Formula & Space group & Case & Theory & Remark & Result \\
\hline
Al2SbAs & I-42d & Si on Al's site & r2SCAN+rVV10 with HSE06 band edges & - & number of unpaired electrons in the +1 charge state 0.00; number of unpaired electrons in the 0 charge state 1; number of unpaired electrons in the -1 charge state 0.00 \\
2H-SnS2 & P-3m1 & N on S's site & r2SCAN+rVV10 with HSE06 band edges & further charges may be stable & number of unpaired electrons in the +3 charge state 0.00; number of unpaired electrons in the 0 charge state 1; number of unpaired electrons in the -1 charge state 0.00 \\
ZrO2 & P42/nmc & interstitial Al & r2SCAN with HSE06 band edges & further charges may be stable & number of unpaired electrons in the +3 charge state 0.00; number of unpaired electrons in the +2 charge state 1; number of unpaired electrons in the +1 charge state 0.00 \\
wadeite (K2O9Si3Zr) & - & Nb dopant on a Zr site & r2SCAN with HSE06 band edges & - & number of unpaired electrons in the +1 charge state 0.00; number of unpaired electrons in the 0 charge state 1; number of unpaired electrons in the -1 charge state 2 \\
orthorhombic CsNaO3Ti & Cmcm & Ba dopant on a Cs site & r2SCAN with HSE06 band edges & further charges may be stable & number of unpaired electrons in the +1 charge state 0.00; number of unpaired electrons in the 0 charge state 1 \\
monoclinic Ca3Ga2N4 & C2/c & N antisite on the Ga site & r2SCAN with HSE06 band edges & - & number of unpaired electrons in the +2 charge state 0.00; number of unpaired electrons in the 0 charge state 0.00; number of unpaired electrons in the -2 charge state 0.00; number of unpaired electrons in the -3 charge state 1; number of unpaired electrons in the -4 charge state 0.00 \\
monoclinic O4SnTi & Cm & Ti self-interstitial & r2SCAN with HSE06 band edges & further charges may be stable & number of unpaired electrons in the +4 charge state 0.00; number of unpaired electrons in the +3 charge state 1; number of unpaired electrons in the +2 charge state 0.00 \\
monoclinic Ge2N6Sr5 & C2/c & Ge vacancy defect & r2SCAN with HSE06 band edges & - & number of unpaired electrons in the +2 charge state 0.00; number of unpaired electrons in the 0 charge state 0.00; number of unpaired electrons in the -1 charge state 1; number of unpaired electrons in the -2 charge state 0.00; number of unpaired electrons in the -4 charge state 0.00 \\
orthorhombic AgAuBa4O6 & Cmcm & Ba vacancy defect, site 8e at 0.35 0 0 & r2SCAN with HSE06 band edges & further charges may be stable & number of unpaired electrons in the -1 charge state 1; number of unpaired electrons in the -2 charge state 0.00 \\
Li2Ti6O13 & C2/m & Cl on O's site, site 4i at 0.16 0 0.9 & r2SCAN with HSE06 band edges & further charges may be stable & number of unpaired electrons in the +1 charge state 0.00; number of unpaired electrons in the 0 charge state 1 \\
monoclinic B5NaO9Pb & P21/c & Pb vacancy defect & r2SCAN with HSE06 band edges & - & number of unpaired electrons in the -1 charge state 1; number of unpaired electrons in the -2 charge state 0.00 \\
alpha-O5TiY2 & - & Y antisite on the Ti site & r2SCAN with HSE06 band edges & - & number of unpaired electrons in the +2 charge state 1; number of unpaired electrons in the +1 charge state 0.00; number of unpaired electrons in the 0 charge state 1; number of unpaired electrons in the -1 charge state 0.00 \\